Relaxed structures from a DFT study of these cases:
- an O dangling bond (backed by one Si) with added H near the interface of amorphous SiO2 on monolayer MoS2
- an O dangling bond (backed by one Si) near the interface of amorphous SiO2 on monolayer MoS2

They can include metastable forms and reference structures, such as a clean host or a free molecule. Learned potentials proposed many of the starting structures, and made any amorphous part.

A periodic cell (H8Mo16O86S32Si41), relaxed in r2SCAN+rVV10:
183
Lattice="12.6898 0 0 0 10.9897 0 0 0 22.2049" pbc="T T T"
S 0.827 0.014 1.517
S 3.999 0.016 1.519
S 7.173 0.013 1.51
S 10.349 0.008 1.509
S 2.417 2.771 1.513
S 5.591 2.764 1.513
S 8.764 2.756 1.51
S 11.937 2.762 1.507
S 0.835 5.516 1.516
S 4.004 5.51 1.521
S 7.174 5.501 1.517
S 10.353 5.508 1.513
S 2.427 8.252 1.548
S 5.59 8.254 1.511
S 8.766 8.264 1.515
S 11.927 8.251 1.524
Mo 0.834 1.848 3.068
Mo 7.177 1.845 3.068
Mo 10.35 1.842 3.066
Mo 4.005 1.856 3.068
Mo 2.418 4.597 3.078
Mo 5.589 4.591 3.075
Mo 8.768 4.587 3.067
Mo 11.937 4.597 3.065
Mo 0.827 7.339 3.082
Mo 4.016 7.336 3.083
Mo 7.181 7.341 3.063
Mo 10.344 7.338 3.074
Mo 2.411 10.094 3.079
Mo 5.593 10.084 3.069
Mo 8.759 10.085 3.068
Mo 11.932 10.086 3.074
S 0.823 0.021 4.634
S 4.002 0.025 4.613
S 7.175 0.014 4.628
S 10.336 0.007 4.613
S 2.417 2.763 4.63
S 5.593 2.761 4.629
S 8.767 2.756 4.627
S 11.938 2.771 4.607
S 0.825 5.507 4.636
S 4.008 5.506 4.638
S 7.183 5.508 4.623
S 10.346 5.503 4.623
S 2.42 8.257 4.636
S 5.607 8.251 4.626
S 8.756 8.254 4.628
S 11.927 8.255 4.637
H 4.233 10.128 6.713
O 11.173 1.356 7.119
H 11.85 6.726 7.286
O 4.571 9.53 7.39
H 10.763 0.568 7.49
O 10.985 3.964 7.665
H 10.231 8.396 7.695
O 9.69 9.202 7.743
O 11.041 6.649 7.803
O 0.647 2.737 7.924
Si 11.704 2.566 8.043
O 7.175 9.871 8
Si 5.634 10.1 8.459
Si 10.835 5.258 8.64
Si 8.407 9.105 8.726
O 5.333 0.676 8.756
O 3.108 2.121 8.873
O 8.046 7.573 9.09
Si 1.553 2.324 9.218
O 9.334 5.302 9.228
O 5.495 3.174 9.433
Si 4.576 1.861 9.533
O 6.62 5.439 9.482
O 11.39 2.242 9.62
O 0.917 0.907 9.764
O 11.987 5.11 9.765
Si 8.047 6.13 9.783
O 5.494 9.235 9.81
O 8.708 9.841 10.134
Si 5.535 4.547 10.278
O 4.058 5.184 10.256
O 1.317 3.453 10.378
O 1.63 6.05 10.445
O 11.179 10.745 10.409
Si 12.133 1.062 10.454
Si 0.573 4.856 10.715
O 3.611 7.69 10.748
Si 4.509 8.965 11.044
Si 9.681 10.709 11.05
O 9.112 1.247 11.134
O 4.42 1.612 11.127
Si 3.113 6.209 11.055
O 3.489 10.203 11.256
O 8.128 6.095 11.402
O 5.866 4.387 11.866
O 12.424 1.467 11.998
O 10.57 5.997 11.995
Si 3.752 0.547 12.138
O 9.15 3.679 12.181
O 0.175 4.977 12.3
O 6.981 2.16 12.408
Si 8.605 2.163 12.373
Si 9.154 5.304 12.359
O 5.446 8.778 12.359
O 0.756 10.08 12.508
O 9.722 10.104 12.56
O 2.358 1.167 12.661
O 3.106 5.952 12.667
O 12.556 7.606 12.748
Si 0.836 0.675 12.882
Si 11.894 6.139 12.909
Si 6.056 3.318 13.057
O 4.76 0.106 13.334
Si 0.707 8.778 13.463
Si 5.774 9.842 13.543
O 7.295 10.359 13.52
O 9.063 1.357 13.725
O 4.656 2.803 13.703
O 2.228 8.238 13.701
Si 8.847 10.724 13.792
O 8.873 5.613 13.911
Si 2.776 6.745 14.04
O 6.875 3.925 14.33
O 0.443 0.885 14.426
O 11.41 6.018 14.455
O 1.592 6.031 14.915
O 4.143 6.835 14.92
O 0.06 9.286 14.877
O 5.538 9.109 14.953
Si 9.902 6.062 15.068
Si 4.059 2.866 15.216
O 2.815 3.862 15.224
O 9.342 10.11 15.184
O 9.317 7.494 15.533
Si 0.272 10.742 15.57
O 3.561 1.417 15.723
Si 4.818 7.975 15.847
Si 6.766 3.69 15.931
Si 1.798 4.837 15.998
O 5.193 3.438 16.235
O 9.92 5.015 16.299
Si 9.237 8.924 16.273
O 7.605 2.37 16.394
O 1.629 10.72 16.442
O 11.752 0.232 16.484
O 0.502 3.959 16.47
O 3.663 8.703 16.718
O 7.364 4.931 16.794
Si 2.671 0.855 16.949
O 5.927 7.409 16.904
O 7.853 9.156 17.11
O 10.517 8.943 17.241
O 2.44 5.454 17.36
Si 8.844 4.929 17.506
O 9.6 1.126 17.586
O 1.883 2.062 17.678
Si 11.158 0.845 17.848
Si 8.359 2.117 17.821
Si 0.606 3.06 17.844
O 3.639 0.099 17.996
Si 6.667 8.42 17.961
Si 3.85 9.486 18.128
O 11.968 2.212 18.189
O 8.953 3.546 18.334
O 9.156 6.174 18.459
O 5.438 9.343 18.54
O 12.664 8.521 18.703
Si 11.15 9.103 18.718
H 6.768 0.824 18.764
O 7.336 1.577 18.948
O 0.967 4.086 19.045
Si 2.101 5.263 18.952
O 11.262 10.707 19.02
O 2.715 8.9 19.115
O 7.401 7.828 19.274
H 3.94 4.122 19.527
O 1.529 6.617 19.588
Si 8.882 7.243 19.643
Si 1.308 8.216 19.59
O 10.102 8.325 19.697
O 3.439 4.898 19.785
O 0.928 8.788 21.049
O 8.85 6.562 21.101
H 8.069 6.073 21.375
H 1.595 8.726 21.745
